When cubic double perovskite strontium aluminum tantalate is calculated with DFT (r2SCAN), the density-of-states mass of the electrons is 2.59 mₑ, the density-of-states mass of the holes is 5.12 mₑ, the electrons' least distance to the next band, among the states near their edge is 0.00 eV, the electron mass in the lightest direction is 1.01 mₑ, the electron mass in the heaviest direction is 1.01 mₑ and the distance from the electrons' edge to the other spin's is 0.00 eV.
When Li2Mg12InGaS16 (P4/mmm) is calculated with DFT (r2SCAN), the bulk modulus is 75 GPa.
We ran DFT (r2SCAN) on Co3Ni (Pm-3n, cubic) and found that its energy of formation is 0.09 eV per atom.
We ran r2SCAN+rVV10 on zinc titanium nitride (ZnTiN2) (P3m1, trigonal) and found that its volume is 10.5 Å³ per atom.